1. Mo(CH2CHCH2)4* → Mo(CH2CHCH2)3* + CH2CHCH2* on NH-precovered Mo(110) (9.1 NH/nm²), surface cell area 1.75 nm²: harmonic transition-state theory on optB88-vdW//rev-vdW-DF2 (remark: the same calculation in rev-vdW-DF2 missed its lab check on clean surfaces' barriers; the layer has a lower arrangement that the search missed; any barrier to entering the layer is left out; may be too fast, as any rise to the separated fragments isn't counted) log10 of the probability of reaction per impinging gas molecule at 300 °C, provided the layer does not block it 0.0
2. amorphous In-Zn oxide (In:Zn = 2:1), O atom (of a hydroxyl; neighbours In at 2.28 Å (which has 6 O), In at 2.36 Å (6 O), In at 2.53 Å (4 O); H at 0.995 Å; 0.99 Å from the defect) at interstitial H (charge -1; as a hydroxyl; nearest metals In at 2.4 Å, In at 2.7 Å, In at 2.7 Å, In at 2.8 Å and Zn at 2.8 Å): r2SCAN ΔSCF (remark: a learned potential made the glass; the structure isn't a minimum in HSE06; it may ionize in a larger cell; metals trap two of the electrons, and in HSE06 such forms are almost never as stable as charge +1; without the cell's charged background, about 0.2 eV higher per unit of positive charge) E_B(O 1s) − ⟨E_B(O 1s, defect-free film)⟩ 0.56 eV
3. reaction Sc(MeCp)* → Sc* + (MeCp)* on Sc/Si-terminated ScSi(010) (axes c < a < b): optB88-vdW//rev-vdW-DF2 (remark: the same calculation in rev-vdW-DF2 missed its lab check; the saddle has no imaginary mode on a rigid slab; DFT didn't follow the whole path) activation energy from the adsorbed reactant 1.00 eV
4. a-Zr2Al2O7, reaction Zr-O + H2 → Zr-H + H-O of one molecule with one Zr-O bond, for one 2.12 Å bond chosen for a low-energy transition state, attacked Zr bonded to 6 O, leaving O bonded to 2 Al and 1 Zr at 108° and 130° to that bond: rev-vdW-DF2 on r2SCAN+rVV10 geometries (remark: barely checked against measurements; a learned potential made the glass; probably about 0.2 eV too low, to judge by coupled cluster on molecules; the search is unsure in glasses with a metal; the attacked bond doesn't fully break) relative TS energy ΔE_TS (w.r.t. the gas-phase reactant and guest-free glass) 1.20 eV, activation energy relative to the molecule's lowest-energy state next to the bond 0.74 eV
5. polar o-phase (Pca21) Hf0.5Zr0.5O2 (010) film with 6 layers of metal ions and vacuum on both sides, polar axis c, Hf and Zr in alternate planes, 2×1 cell, bare, doped with 1 Sr for Hf and 1 O vacancy per 53 Å² cell, dopants in the outermost cation layer: LDA on r2SCAN+rVV10 geometries (remark: the same calculation in r2SCAN+rVV10 missed its lab check; includes a lasting rearrangement of the host with the dopants in the middle; includes a rearrangement of a face with the dopants in the middle) E_seg, energy with the dopant at the segregated site minus that with it at the film center -1.058 eV per Sr
6. α-cristobalite SiO2(101) with a single-silanol density of 4.9 nm⁻², band of the O-H stretch of OH bonded to Zr (one mode per cell) at the reacting site after the step Zr-O-H* + HfCl4 → Zr-O-HfCl3* + HCl (earlier: ZrCl4 binds at O-H and loses Cl as HCl, then H2O replaces the grafted group's Cl with OH, releasing HCl (three times)), cell area 1.6 nm²: GGA-PBEsol (remark: not checked against measurements; the product may have lower forms; rough, from few k-points) per-cell infrared absorption intensity summed over x and y in the surface plane 170 km/mol
7. beta-gallium(III) oxide (C2/m), F at the O position (FO), threefold-coordinated O site with two octahedral Ga neighbors, +1 charge state: HSE06 (partly with r2SCAN force constants) + T-matrix (remark: not checked against measurements; the defect's scattering is probably a little low; a charged defect's resonance can depend on the cell's size) ν_res, lowest resonant scattering frequency of phonons, sharp or broad, from phase shifts 6.3 THz
8. 3-atom Sn cluster on TiN(111) capped by 1 ML O occupying the N sites of the following layer, lowest-energy isomer identified, without surface reaction: GGA-PBEsol (remark: the same calculation in r2SCAN+rVV10 missed its lab check; an idealized termination) E_b = [n E_adatom/slab − E_cluster/slab − (n − 1) E_slab]/n -0.35 eV, ΔE for detaching one adatom to infinite separation on the surface -0.33 eV
9. baddeleyite-type hafnia, Ba–Al complex (BaHf–AlHf), q = -3: r2SCAN meta-GGA (remark: such values missed their lab check) ΔE_B(O 1s) w.r.t. perfect bulk (initial-state approx., 1 atom, 4.5 Å from defect center) -0.98 eV
10. P on Si's site near the interface of HfO2 on Si(001), 8.5 Å into the Si from interface 1, the upper (001) face of Si against HfO2: r2SCAN meta-GGA (remark: one site in one model; shallow levels aren't counted) thermodynamically stable charge state across the entire band gap of Si 1 e
11. amorphous In-Ga-O with In:Ga = 2:1, Ga atom (bonded to 4 O at 1.80 to 1.89 Å) (the higher in coupling of 2 such), undefected host, quenched structure no. 6: r2SCAN meta-GGA (remark: such values missed their lab check; a learned potential made the glass) ⁷¹Ga NMR quadrupolar coupling parameter C_Q 21.4 MHz, quadrupole asymmetry parameter η 0.28
12. HfO2 in the orthorhombic Pbcn structure with 6.25% La and 6.25% Ta substitution on the cation sublattice, epitaxially strained to the (001) plane of the polar phase at -2% biaxial strain, in its own lowest-energy orientation, single Hf28La2Ta2O64 SQS: r2SCAN+rVV10 effective coordination number of O 2.8, mean bond length at O sites 2.079 Å
13. the gas-phase ligand exchange WBr5 + Al(C2H5)3 → W(C2H5)Br4 + Al(C2H5)2Br: PBE0-D3(BJ)//ωB97X-D3(BJ) (remark: not checked against measurements; strong spin-orbit coupling is left out) heat of reaction ΔH at 298 K -92.6 kJ/mol
14. gaseous Ta(NEt)I3, name: (ethylimido)triiodotantalum: CCSD(T)//ωB97X-D3(BJ) (remark: not checked against measurements; probably a little low, as the bonds to iodine come out too short) vertical electron affinity 1.25 eV, anion VDE 1.78 eV
15. hydrogenated amorphous Si network (H12Si108) in which 10% of the atoms are H, reaction Si-Si + HCl → Si-Cl + H-Si of one molecule with one Si-Si bond, Si bonded to 4 Si is attacked and Si bonded to 4 Si leaves, its back bonds at 89°, 111° and 134° to the one 2.33 Å bond chosen for a low TS: rev-vdW-DF2 on r2SCAN+rVV10 geometries (remark: barely checked against measurements; a learned potential made the glass; other bonds change too; some cells of the glass have a lower form; probably about 0.2 eV too low, to judge by coupled cluster on molecules) relative TS energy ΔE_TS (w.r.t. the gas-phase reactant and guest-free glass) 0.08 eV
16. amorphous In-Ga-Zn oxide (In:Ga:Zn = 5:1:3), O atom (bonded to 3 In and 1 Zn; to 2 In and 2 Zn without the defect; 2.19 Å from the defect) at an O vacancy (charge +2; the missing O was bonded to 2 In and 2 Zn; nearest metals In at 2.1 Å, Zn at 2.2 Å, In at 2.6 Å, Zn at 2.8 Å and In at 3.4 Å): HSE06 on r2SCAN geometries (remark: such values missed their lab check; a learned potential made the glass) ¹⁷O quadrupolar coupling constant C_Q 2.22 MHz
17. a Ga vacancy near the interface of pseudomorphic Al0.25Ga0.75N on GaN(0001), 1.6 Å into the GaN from interface 2, the N face, (000-1), of GaN against Al0.25Ga0.75N, at a site bonded to 4 N: TASK (remark: one site in one model; one charge is only metastable; the defect moves or rebonds away from this site; the same calculation in HSE06 missed its lab check) thermodynamic charge transition level ε(+4/+3) referenced to the GaN valence band maximum -0.51 eV
18. Ru (P63/mmc), B-N pair (interstitial B and interstitial N), 96-site supercell, 3.53 Å apart, sharing 1 host neighbour, B beside 6 Ru, N beside 6 Ru: r2SCAN meta-GGA relaxation volume change ΔV_rel on pairing 0.2 Å3, maximum displacement d_max of the host atoms 0.15 Å, QTAIM atomic charge q(B) -0.03 e, closest B-Ru contact 2.00 Å, QTAIM atomic charge q(N) -1.09 e, closest N-Ru contact 1.98 Å
19. (-111) face of β-ZrF4, ligand transfer F* + Ga(NMe2)3 → NMe2* + GaF(NMe2)2, which hands NMe2 to a top Zr atom (originally bonded to 6 F), 1.80 nm² surface cell: r2SCAN+rVV10 N-Zr separation at the saddle point (bond formed in the reaction) 2.02 Å, Ga-F separation at the saddle point (bond formed in the reaction) 1.89 Å, Ga-N separation at the saddle point (bond broken in the reaction) 2.94 Å, F-Zr separation at the saddle point (bond broken in the reaction) 2.16 Å, lower bound on the imaginary-mode wavenumber of the transition state 44 cm^-1
20. short-circuited Ti(0001)/Pca2_1-Hf0.5Zr0.5O2(001)/Ti(0001) heterostructure, abrupt monodomain MFM stack, ordered alloy of 8 cation layers, hcp Ti strained to the ferroelectric's lattice, P with respect to cubic fluorite: r2SCAN+rVV10 (remark: this method missed its lab check; includes any change in the interface's bonding) switching-induced shift of the electron injection barrier (P away from minus toward the electrode) 0.50 eV, effective electrode screening length (λ_eff) 0.045 Å
21. amorphous In-Ga-Zn oxide (In:Ga:Zn = 4:1:1), In atom (neighbours O at 2.08, 2.12, 2.18, 2.23 and 2.62 Å; H at 1.84 Å; nearest metal In at 2.96 Å; 1.84 Å from the defect) at an O vacancy holding one H (charge +1; as H on metal; the missing O was bonded to 3 In; nearest metals In at 2.1 Å, In at 2.2 Å, In at 2.9 Å, In at 3.7 Å and In at 3.7 Å): LAK on r2SCAN geometries (remark: such values missed their lab check, which had only other elements; a learned potential made the glass) ¹¹⁵In quadrupolar coupling constant C_Q -227 MHz, quadrupole asymmetry parameter η 0.19
22. gaseous NbF5(thf), name: pentafluoro(tetrahydrofuran)niobium: G0W0@ωB97X-D3(BJ)//ωB97X-D3(BJ) (remark: not checked against measurements) electron binding energy of occupied level 13, numbered downward from the highest with degenerate levels taken together 16.4 eV, electron binding energy of occupied level 14, numbered downward from the highest with degenerate levels taken together 16.6 eV, electron binding energy of occupied level 15, numbered downward from the highest with degenerate levels taken together 16.8 eV, electron binding energy of occupied level 16, numbered downward from the highest with degenerate levels taken together 17.1 eV, electron binding energy of occupied level 17, numbered downward from the highest with degenerate levels taken together 18.3 eV, electron binding energy of occupied level 18, numbered downward from the highest with degenerate levels taken together 18.5 eV
23. first transition state for In–N bond cleavage in In(OH)F(H2O)-NHIn(OH)2(H2O) (InN cluster model) by HCl in water, 3 further explicit waters, etchant at 1 mol/L, its parts already together, a path on which the metal first binds the new group; at this point: In-Cl forms: B3LYP-D4/C-PCM (remark: the vibrations don't confirm a saddle) imaginary frequency magnitude 19 cm^-1, incipient In–Cl bond length 2.817 Å, angle of the bond being formed to the leaving-group bond 84 degrees
24. an O vacancy in amorphous SnO2, 24 sampled sites that can trap electrons, Fermi level at the conduction band minimum: r2SCAN meta-GGA (remark: a learned potential made the glass; not checked against measurements) percentage of sites favoring the +2 charge state energetically 96 %, percentage of sites favoring the 0 charge state energetically 4 %
25. EtOH adsorbed on fluorinated α-Al2O3(0001), with 5.1 terminal F and 5.1 bridging F per nm², molecularly adsorbed at 0.73 per nm²: r2SCAN+rVV10 (remark: a bond of the surface opens) surface preparation energy (distortion to the adsorption geometry) 1.09 eV, adsorbate deformation energy 0.10 eV, interaction energy between the deformed adsorbate and the deformed surface -2.91 eV, nonlocal dispersion contribution to the adsorption energy -0.23 eV
26. bare Si0.5Ge0.5(100), with buckled dimers (p(2×2)), surface Si atom (bonded to 2 Ge and Si, and to Mo of the adsorbate; 0.5 Å below the adsorbate-free surface's top heavy atom) beside reacted Mo(CO)6 (split into C5MoO5 (on Ge and Si) and CO (on Si)), coverage 0.82 per nm²: r2SCAN ΔSCF on r2SCAN+rVV10 geometries (remark: its lab check passed, but had no case like this; one random arrangement of the alloy; other products may be lower) Si 2p3/2 core-level binding energy (CLBE, from the surface's pre-adsorption vacuum level, aligned to one measured peak) 103.99 eV, XPS chemical shift of Si 2p3/2 from the substrate component -0.22 eV, initial-state contribution to the Si 2p3/2 core-level shift relative to the substrate peak -0.07 eV, ΔBE_final(Si 2p3/2) vs. substrate peak -0.15 eV
27. H_ad–Cr_Mo complex, free-standing 2H-phase MoSe2 single layer: HSE06 hybrid DFT (remark: a charge is only barely stable) q at E_F = E_VBM + E_g/2 0.00 e, most positive thermodynamically stable charge 1 e, most negative stable charge state -1 e
28. amorphous In-Ga-O with In:Ga = 3:1, O atom (neighbours Ga at 1.86 Å (which has 4 O), In at 2.09 Å (5 O), In at 2.22 Å (5 O); 2.57 Å from the defect) at an O vacancy (charge 0; the missing O was bonded to 3 In and 1 Ga; nearest metals Ga at 1.6 Å, In at 2.0 Å, In at 2.3 Å, In at 2.7 Å and Ga at 3.4 Å), 1 eV broadening applied, energy calibrant: measured ZnO peak: r2SCAN with half a core hole (remark: not checked against measurements; a learned potential made the glass; it may ionize in a larger cell) O K-edge XAS peak cross-section (1st of 3 peaks) 1.00 Mb, σ_peak (O K-edge, 2nd of 3 peaks) 1.07 Mb, σ_abs at the 3rd of 3 O K-edge peaks 0.72 Mb
29. gaseous YCp2(SiH3), name: bis(cyclopentadienyl)(silyl)yttrium: binary-encounter-Bethe (BEB) theory on Hartree-Fock orbitals with an ωB97M-V threshold (remark: not checked against measurements) k_iz (Maxwellian, T_e = 2 eV) 1.8e-15 m³/s, k_iz (Maxwellian, T_e = 3 eV) 1.1e-14 m³/s, k_iz (Maxwellian, T_e = 5 eV) 5.4e-14 m³/s, k_iz (Maxwellian, T_e = 10 eV) 2.4e-13 m³/s
30. bromellite (beryllium oxide), Ge interstitial migration, path: the lowest for long-range travel within one plane, charge 0: r2SCAN meta-GGA (remark: a rival form or path lies close; not checked against measurements) energy barrier to migration with the cell volume changed hydrostatically by -1.5% 0.899 eV, energy barrier to migration with the cell volume changed hydrostatically by +1.5% 0.753 eV, migration energy at -1% strain under uniaxial stress along [100], most favorable orientation 1.013 eV
31. a Si dangling bond (backed by three O) with added S near the interface of SiO2 on the polar faces of 4H-SiC, 4.6 Å into the amorphous SiO2 from interface 1, the Si face, (0001), of 4H-SiC against SiO2: r2SCAN meta-GGA (remark: one site in one model; the site was built around H, so may be tight; a lower structure may be missing; not checked against measurements) passivation reaction energy (negative if exothermic) exchanging atoms with orthorhombic S8 (Fermi level at mid-gap of 4H-SiC) -0.68 eV, passivation reaction energy (negative if exothermic) from H2S, releasing H2 (Fermi level at mid-gap of 4H-SiC) -0.40 eV
32. unterminated 4H-SiC(11-20) surface, C atom (bonded to H and 2 C, and to Si of the surface) of intact adsorbed pyridine, adsorbed at a surface density of 0.93 × 10¹⁴ per cm²: PBEsol ΔSCF on r2SCAN+rVV10 geometries C 1s core-level binding energy (CLBE, from the surface's pre-adsorption vacuum level, aligned to one measured peak) 289.34 eV, XPS chemical shift of C 1s from the substrate component 1.24 eV